the exchange reaction GeH4(g) + TiCl4(g) → GeH3Cl(g) + TiHCl3(g) was studied in ωB97X-D3(BJ), where its Δ‡S at 298 K and 1 bar (singlet PES, referenced to separated reactants) equals -127.7 J/(mol K) and its ΔZPE‡ (singlet, relative to separated reactants) equals 5.1 kJ mol⁻¹.
Within rev-vdW-DF2, MoF6* → MoF5* + F* on Mo(110) already carrying 10.7 × 10¹⁴ CO/cm² (periodic surface cell of 1.12 square nanometres) (remark: this method missed its lab check on clean surfaces' barriers; any barrier to entering the layer is left out) is found to have an energy of the activated complex relative to the reactant in the gas phase of 0.07 eV.
A surface Ti atom (bonded to 5 N and H; 0.2 Å below the adsorbate-free surface's top heavy atom) beside the adsorbed product of the step Ta(NtBu)(NEt2)3 → Ta(NtBu)(NEt2)2* + NEt2* on pristine TiN(100) (adsorbed at a surface density of 0.86 × 10¹⁴ per cm²) was studied in r2SCAN ΔSCF on r2SCAN+rVV10 geometries (remark: its lab check passed, but had no case like this; its calibration, in a metal, may not carry over; the product may have lower forms), where its Ti 2p3/2 binding energy (referenced to the Fermi level, calibrated to one measured line) equals 454.70 eV.
Within PBEsol on r2SCAN geometries, an extra Hf atom in hydrogenated amorphous silicon nitride (SiN:H) with 20% H (mean over cells' lowest sites) (remark: not checked against measurements; the glass is a bond-switching model) is found to have a transition level ε(4+/2+) measured from the VBM of 0.25 eV and a transition level ε(2+/0) measured from the VBM of 1.22 eV.
Within r²SCAN, interstitial zirconium diffusion in θ-Al2O3 (path: the lowest for long-range travel along one line, charge +2) (remark: not checked against measurements) is found to have a migration energy barrier of 1.75 eV.
Within r2SCAN + T-matrix, the Bi_As defect in zinc-blende InAs (space group No. 216) (uncharged) (remark: not checked against measurements; the host's gap nearly or wholly closes in this functional) is found to have a lowest resonance frequency of phonon scattering from scattering phase shifts, sharp and broad resonances alike of 1.2 THz.
Within r2SCAN ΔSCF, the Hf_Si–Mg_Si center in β-Si3N4 (charge -2, atom: N with 1 Si at 1.62 Å, 1 Hf at 1.89 Å and 1 Mg at 1.93 Å, 1.9 Å from the defect) (remark: such values missed their lab check) is found to have a N 1s core-level shift relative to the same site in the perfect crystal of -3.27 eV, a N 1s XPS chemical shift vs. the mean of all nitrogen sites in the defect-free crystal of -3.58 eV, an initial-state N 1s binding-energy shift with respect to the corresponding site in the pristine crystal of -2.92 eV and a screening contribution to the N 1s binding-energy shift with respect to the corresponding site in the pristine crystal of -0.35 eV.
Within HSE06 on r2SCAN geometries, an O atom (neighbours Zn at 1.90 Å (which has 5 O), Zn at 2.00 Å (4 O), In at 2.13 Å (5 O); 2.42 Å from the defect) at an O vacancy with one H 2.4 Å away (charge -1; as H on metal; the missing O was bonded to 2 Ga and 1 Zn; the metals nearest to the vacant site are Zn at 1.4 Å, Ga at 1.4 Å, Ga at 2.0 Å, Zn at 3.4 Å and Zn at 3.7 Å) in amorphous InGaZnO4 (cooled at 3 K/ps) (remark: such values missed their lab check; a learned potential made the glass; it may ionize in a larger cell; metals trap two of the electrons, and in HSE06 such forms are almost never as stable as charge +1) is found to have a C_Q (e²qQ/h) of ¹⁷O of -2.55 MHz and an EFG asymmetry parameter η of 0.24.
Within HISS, a regular Si-Si bond with added H and Cl near the interface of nitrided SiO2 on Si(001) (at a depth of 1.2 Å in the Si from interface 1) (remark: one site in one model; not checked against measurements) is found to have a reaction energy for passivation exchanging atoms with gas-phase H2 and Cl2, Fermi level at mid-gap of Si, exothermic negative of -1.03 eV and a passivation reaction energy (negative if exothermic) from HCl (Fermi level at mid-gap of Si) of -0.01 eV.
Within r2SCAN+rVV10 with HSE06 band edges, the Pb_Mg defect in ordered Mg0.75Cd0.25Te (space group No. 215) (chemically ordered alloy) (remark: spin-orbit coupling matters here, and is left out; a charge may not be stable; the host's gap may be too narrow) is found to have a transition level ε(2+/+) measured from the VBM of 0.28 eV and a transition level ε(2+/+) measured down from the CBM of 2.47 eV.
Within r2SCAN+rVV10, EtSH adsorbed on fluorinated monoclinic ZrO2(001), with 7.5 bridging F per nm² (undissociated, 0.93 molecules/nm²) is found to have a shortest S(adsorbate)-Zr(surface) bond length of 2.79 angstrom, a shortest H···O hydrogen-bond distance (adsorbate S-H donor) of 2.05 angstrom and a largest change in S–H bond distance upon adsorption of 0.011 angstrom.
C at an interstitial site near the interface between (0001)-oriented 4H-SiC and its Al2O3 overlayer (1.0 Å into the amorphous Al2O3 from interface 1, the Si face, (0001), of 4H-SiC against Al2O3, bonded to 1 O + 1 Si at charge +2, bonded to 1 Al + 1 H + 1 O + 1 Si at charge -2) was studied in HSE06 (remark: one site in one model; the defect moves or rebonds away from this site; this method missed its lab check), where its isotropic Si-29 hyperfine coupling constant of the atom with the largest spin density, charge state -1 equals -543.0 MHz.
The Li_Al–Sc_Al center in wurtzite AlN (space group No. 186) (charge +1, spin 3/2, about Cs symmetry, nucleus: Al with 4 N at 1.87 to 1.89 Å, 5.1 Å from the atom with the most spin, mean of 2 alike) was studied in r2SCAN on HSE06 geometries (remark: the isotropic part lacks core polarization), where its ²⁷Al Fermi contact coupling A_iso equals -8.96 MHz and its axial part b of the aluminum-27 hyperfine interaction (A∥ = A_iso + 2b) equals 0.30 MHz.
Within PBEsol ΔSCF on r2SCAN geometries, the V_Hf–V_O center in HfSiO4 (space group No. 141) (charge 0, atom: O with 1 O at 1.49 Å, 1 Si at 1.71 Å and 1 Hf at 2.37 Å, 2.3 Å from the defect) (remark: such values missed their lab check; less sure, as charge may have moved towards the hole) is found to have an O 1s core-level binding energy shift from the defect-free crystal of 2.03 eV.
Within PBEsol ΔSCF on r2SCAN+rVV10 geometries, an S atom (bonded to 4 F, and to Cu of the surface) of intact adsorbed SF4 on bare Cu(111) (coverage 1.14 per nm²) (remark: its lab check passed, but had no case like this) is found to have a S 2p3/2 binding energy (referenced to the Fermi level, calibrated to one measured line) of 167.68 eV.
The As_N defect in Al7BN8 (space group No. 8) (ordered alloy, lattice site 2a, coordination shell B ×1, Al ×3 at avg. 1.83 Å) was studied in DD-RSH-CAM (remark: this charge state isn't settled), where its shortest As–N bond length, q = +6 equals 1.83 angstrom, its As off-site displacement, q = +6 equals 1.68 angstrom, its shortest As–N bond length, q = +2 equals 1.99 angstrom, its As off-site displacement, q = +2 equals 0.24 angstrom, its shortest As–B bond length, q = 0 equals 2.01 angstrom and its As off-site displacement, q = 0 equals 0.05 angstrom.